formula, space group, method, Raman shift of the strongest line above 50 cm⁻¹ [cm-1], Raman scattering efficiency of the strongest peak above 50 cm⁻¹ [10⁻⁹ per cm and steradian], total Raman scattering efficiency above 50 cm⁻¹ (excluding LO modes) [10⁻⁹ per cm and steradian], area of the most intense Raman band as a percentage of the total spectral area [%], highest Γ-point phonon frequency without LO–TO splitting [cm-1]
monoclinic MgTi2O2(AsO4)2, "P2_1/c, no. 14", r2SCAN+rVV10, 682, 1028.0, 2437.4, 42, 988